Computed values

formula  space group  system  theory  remark  surface energy [J/m²]
CoCuInBi  Pmc21  (110) surface, 6.4 Å film  WC  doubtful: it includes the strain energy of another functional's geometry  0.72
(11-20)-oriented MgPbSnSe3 surface  P3m1, no. 156  10.3 Å film  PET-OMAD-S (machine-learned potential)  -  0.48
(10-10)-oriented Zr2Ga surface  P6_3/mmc, no. 194  4.2 Å film  r2SCAN+D3(BJ)  -  2.21
(100)-oriented Al6AsSb5 surface  C2, no. 5  6.4 Å film  DFT-HSE06  -  0.67
(101)-oriented δ′-dititanium nitride surface  -  7.4 Å film  DFT-r2SCAN  -  2.62
(11-20)-oriented InAlAsSb surface  P3m1, no. 156  10.8 Å film  SCAN  doubtful: it includes the strain energy of another functional's geometry  0.45
(010)-oriented La2RhSn4 surface  Amm2, no. 38  6.9 Å film  optB88-vdW  doubtful: it includes the strain energy of another functional's geometry  1.04
(10-10)-oriented PdAuSb2 surface  P-3m1, no. 164  11.1 Å film  MS-B86bl  doubtful: it includes the strain energy of another functional's geometry  0.56
(010)-oriented nickel tungstate surface  P2/c, no. 13  16.9 Å film  r2SCAN+rVV10  not the ground state; doubtful: it includes the strain energy of another functional's geometry  1.35
(10-10)-oriented NiAl6 surface  R-3, no. 148  10.5 Å film  PET-OMat-S (machine-learned potential)  -  0.87
Rb2ZrBr6  Fm-3m  (111) surface, 6.1 Å film  SevenNet-0 (machine-learned potential)  -  0.02
(001)-oriented Sr3Pd2Ge4 surface  C2/m, no. 12  17.5 Å film  DFT-PBEsol  -  0.83
(110)-oriented HfCu2In surface  Fm-3m, no. 225  8.9 Å film  DFT-r2SCAN  -  1.58
(100)-oriented Zr2PdAl2 surface  P4/mbm, no. 127  16.2 Å film  HSE12  doubtful: it includes the strain energy of another functional's geometry  2.06
(010)-oriented double perovskite In2MnNiO6 surface  -  5.3 Å film  DFT-r2SCAN  -  1.50
(110)-oriented NaCaP surface  F-43m, no. 216  19.0 Å film  DFT-PBEsol  -  0.64
(100)-oriented CsAgCl2 surface  P4/nmm, no. 129  7.4 Å film  HSEsol  doubtful: it includes the strain energy of another functional's geometry  0.20
(0001)-oriented Pd3Te2 surface  R32, no. 155  10.6 Å film  DFT-HSE06  doubtful: it includes the strain energy of another functional's geometry  1.09
(100)-oriented SrGaSb surface  Pnma, no. 62  12.1 Å film  DFT-r2SCAN  -  0.82
BaMgAg  I4/mmm  (100) surface, 4.7 Å film  DFT-HSE06  doubtful: it includes the strain energy of another functional's geometry  0.48
MgLa2  Cmcm  (001) surface, 14.3 Å film  r2SCAN+SOC  doubtful: it includes the strain energy of another functional's geometry  0.79
BaSrMgIn  F-43m  (110) surface, 8.8 Å film  vdW-DF  doubtful: it includes the strain energy of another functional's geometry  0.62
U2PtC2  I4/mmm  (110) surface, 9.8 Å film  DFT-PBEsol  -  1.62
(11-20)-oriented Nb3PdS6 surface  R-3, no. 148  8.7 Å film  DFT-HSE06  doubtful: it includes the strain energy of another functional's geometry  0.24
(110)-oriented Heusler TiPd2Al surface  Fm-3m, no. 225  6.6 Å film  r2SCAN+SOC  doubtful: it includes the strain energy of another functional's geometry  1.56
(101)-oriented Ru2IrSi3 surface  P4/mmm, no. 123  8.4 Å film  mBEEF  doubtful: it includes the strain energy of another functional's geometry  1.94
Nb5V  C2/m  (010) surface, 20.4 Å film  DFT-HSE06  doubtful: it includes the strain energy of another functional's geometry  2.12
(100)-oriented CuSn2 surface  Pnma, no. 62  10.7 Å film  HSEsol  doubtful: it includes the strain energy of another functional's geometry  0.71
(010)-oriented Zr2TiRuN4 surface  P2_1/m, no. 11  8.0 Å film  DFT-r2SCAN  -  2.44
(11-20)-oriented TiNiAl2 surface  P3m1, no. 156  7.0 Å film  vdW-DF-cx  doubtful: it includes the strain energy of another functional's geometry  1.53
(100)-oriented InSnBi surface  I4mm, no. 107  9.0 Å film  r2SCAN+SOC  doubtful: it includes the strain energy of another functional's geometry  0.32
(100)-oriented LaIr2B2C surface  I4/mmm, no. 139  7.7 Å film  DFT-PBEsol  -  2.25